Simulation summary

According to PBE0-D3(BJ)/SMD//B3LYP-D4, the rupture of the Si–N linkage of Si(NH$_2$)$_3$-N(SiH$_3$)$_2$, a molecular model of silicon nitride, by HF together with acetic acid in aqueous medium (3 extra explicit H2O, [preassociated etchant] = 1 M, associative mechanism) (remark: this method missed its lab check) has a free energy of the adduct INT4 relative to the isolated reactants at 25 °C of -57.9 kJ/mol, a ΔG(TS5) vs. separated reactants (H transfer, 25 °C) of -41.6 kJ/mol, a ΔG for forming the fifth intermediate, an adduct, from the separate reactants at 25 °C of -50.4 kJ/mol, a Gibbs free energy of TS6 (Si-N bond cleavage) relative to the separated reactants at 25 °C of -30.3 kJ/mol and a relative free energy of the product complex (PC) at 25 °C, with the sum of the isolated reactants set to zero of -109.2 kJ/mol.
According to LC-ωPBE-D3(BJ)/SMD//B3LYP-D4, NH$_3$-promoted Si–N hydrolysis of the silicon nitride model cluster Si(NH$_2$)$_2$(OH)-NHSiH$_3$ in water (explicit solvation by 3 further H2O, 1 mol dm⁻³ etchant, by an associative mechanism) (remark: this method missed its lab check) has a free energy of the adduct INT4 relative to the isolated reactants at 25 °C of 11.8 kJ/mol, a G(TS5, Si–N cleavage) − G(separated reactants) at 25 °C of 15.7 kJ/mol and a relative free energy of the product complex (PC) at 25 °C, with the sum of the isolated reactants set to zero of -26.3 kJ/mol.
At the r²SCAN-D4/SMD//B3LYP-D4 level, H$_3$PO$_4$-induced splitting of Si(NH$_2$)$_3$-NHSi(CH$_3$)$_3$ (SiCN model cluster) at its Si–N bond under aqueous conditions (explicit solvation by 3 further H2O, 1 mol dm⁻³ etchant, by an associative mechanism) (remark: this method missed its lab check) shows a free energy of the adduct INT4 relative to the isolated reactants at 25 °C of -71.7 kJ/mol, a ΔG(TS5) vs. separated reactants (H transfer, 25 °C) of -71.4 kJ/mol, a ΔG for forming the fifth intermediate, an adduct, from the separate reactants at 25 °C of -71.7 kJ/mol, a Gibbs energy of the sixth transition state relative to the separated reactants (Si-O forms, 25 °C) of -39.8 kJ/mol, a Gibbs energy at 25 °C of the sixth reaction intermediate (adduct) minus that of the separated reactants of -95.7 kJ/mol and a Gibbs energy of the seventh transition state relative to the separated reactants (H transfer, 25 °C) of -71.0 kJ/mol.
According to PBE0-D3(BJ)/SMD//B3LYP-D4, the aqueous SiF$_3$-OSiH$_3$ + H$_2$PO$_4$⁻ reaction (Si–O cleavage, SiO$_2$ cluster model) (explicit solvation by 3 further H2O, 1 mol dm⁻³ etchant, by an associative mechanism) (remark: this method missed its lab check) has a free energy of the adduct INT4 relative to the isolated reactants at 25 °C of 2.7 kJ/mol, a G(TS5, Si–O cleavage) − G(separated reactants) at 25 °C of 14.6 kJ/mol and a relative free energy of the product complex (PC) at 25 °C, with the sum of the isolated reactants set to zero of -2.1 kJ/mol.
According to PBE0-D3(BJ)/SMD//B3LYP-D4, the aqueous cleavage of the Si-N bond of Si(NH2)3-N(SiH3)2 (a cluster model of silicon nitride) by HF with H3O⁺ (3 further explicit waters, etchant at 1 mol/L, its parts already together, associative path) (remark: this method missed its lab check) has a free energy of the adduct INT4 relative to the isolated reactants at 25 °C of -151.3 kJ/mol, a Gibbs energy at 25 °C of transition state 5 (2 hydrogen transfers) with respect to the infinitely separated reactants of -75.4 kJ/mol, a ΔG for forming the fifth intermediate, an adduct, from the separate reactants at 25 °C of -87.5 kJ/mol, a Gibbs free energy of TS6 (Si-N bond cleavage) relative to the separated reactants at 25 °C of -77.6 kJ/mol and a relative free energy of the product complex (PC) at 25 °C, with the sum of the isolated reactants set to zero of -179.5 kJ/mol.
According to ωB97M-V/SMD//B3LYP-D4, the aqueous cleavage of the Si-O bond of Si(NH2)3-OSiH3 (a cluster model of silicon oxynitride) by HF with H3O⁺ (3 further explicit waters, etchant at 1 mol/L, its parts already together, associative path) (remark: this method missed its lab check) has a free energy of the adduct INT4 relative to the isolated reactants at 25 °C of -86.4 kJ/mol, a ΔG(TS5) vs. separated reactants (H transfer, 25 °C) of -75.5 kJ/mol, a ΔG for forming the fifth intermediate, an adduct, from the separate reactants at 25 °C of -77.1 kJ/mol, a Gibbs free energy of TS6 (Si-O bond cleavage) relative to the separated reactants at 25 °C of -74.2 kJ/mol and a relative free energy of the product complex (PC) at 25 °C, with the sum of the isolated reactants set to zero of -153.7 kJ/mol.
According to LC-ωPBE-D3(BJ)/SMD//B3LYP-D4, water attack on the SiN_x model cluster Si(NH₂)₃-NHSi(OH)₃ in the aqueous phase with rupture of the Si–N bond (associative pathway in pure water, 3 extra explicit H2O) (remark: this method missed its lab check) has a free energy of the adduct INT4 relative to the isolated reactants at 25 °C of 1.6 kJ/mol, a G(TS5, Si–N cleavage) − G(separated reactants) at 25 °C of 28.9 kJ/mol and a relative free energy of the product complex (PC) at 25 °C, with the sum of the isolated reactants set to zero of -71.6 kJ/mol.
At the ωB97M-V/SMD//B3LYP-D4 level, the aqueous cleavage of the Si-N bond of Si(NH2)F2-N(SiH3)2 (a cluster model of silicon nitride) by water (helped by H3PO4) (3 further explicit waters, etchant at 1 mol/L, associative path) (remark: this method missed its lab check) shows a free energy of the adduct INT4 relative to the isolated reactants at 25 °C of -21.4 kJ/mol, a ΔG(TS5) vs. separated reactants (H transfer, 25 °C) of 21.6 kJ/mol, a ΔG for forming the fifth intermediate, an adduct, from the separate reactants at 25 °C of -7.4 kJ/mol, a Gibbs free energy of TS6 (Si-N bond cleavage) relative to the separated reactants at 25 °C of 18.9 kJ/mol and a relative free energy of the product complex (PC) at 25 °C, with the sum of the isolated reactants set to zero of -48.0 kJ/mol.
According to r²SCAN-D4/SMD//B3LYP-D4, the aqueous cleavage of the Si-O bond of Si(OSiH3)F2-OSiH3 (a cluster model of SiO2) by water (helped by HF) (3 further explicit waters, etchant at 1 mol/L, associative path) (remark: this method missed its lab check) has a free energy of the adduct INT4 relative to the isolated reactants at 25 °C of 52.5 kJ/mol, a Gibbs free energy of the fourth transition state (Si-O bond cleavage) relative to the separated reactants at 25 °C of 50.6 kJ/mol and a relative free energy of the product complex (PC) at 25 °C, with the sum of the isolated reactants set to zero of 28.9 kJ/mol.
According to ωB97M-V/C-PCM//B3LYP-D4, the rupture of the Si–N linkage of SiF$_3$-NHSiH$_3$, a molecular model of silicon nitride, by F⁻ together with NH$_4$⁺ in aqueous medium (3 extra explicit H2O, [preassociated etchant] = 1 M, associative mechanism) (remark: this method missed its lab check) has a free energy of the adduct INT4 relative to the isolated reactants at 25 °C of -55.1 kJ/mol, a G(TS5, Si–N cleavage) − G(separated reactants) at 25 °C of -35.1 kJ/mol and a relative free energy of the product complex (PC) at 25 °C, with the sum of the isolated reactants set to zero of -53.3 kJ/mol.
According to r²SCAN-D4/SMD//B3LYP-D4, the aqueous cleavage of the Si-N bond of Si(NHSiH3)(NH2)2-NHSiH3 (a cluster model of silicon nitride) by HF2⁻ (3 further explicit waters, etchant at 1 mol/L, associative path) (remark: this method missed its lab check) has a free energy of the adduct INT4 relative to the isolated reactants at 25 °C of 4.2 kJ/mol, a ΔG for forming the fifth intermediate, an adduct, from the separate reactants at 25 °C of 3.7 kJ/mol, a Gibbs free energy of the fourth transition state (Si-N bond cleavage) relative to the separated reactants at 25 °C of 8.0 kJ/mol and a relative free energy of the product complex (PC) at 25 °C, with the sum of the isolated reactants set to zero of -41.8 kJ/mol.
At the LC-ωPBE-D3(BJ)/SMD//B3LYP-D4 level, the aqueous cleavage of the Si-N bond of Si(NH2)2F-NHSiH3 (a cluster model of silicon nitride) by water (helped by NH3) (3 further explicit waters, etchant at 1 mol/L, associative path) (remark: this method missed its lab check) shows a free energy of the adduct INT4 relative to the isolated reactants at 25 °C of 9.8 kJ/mol, a G(TS5, Si–N cleavage) − G(separated reactants) at 25 °C of 28.3 kJ/mol and a relative free energy of the product complex (PC) at 25 °C, with the sum of the isolated reactants set to zero of -42.1 kJ/mol.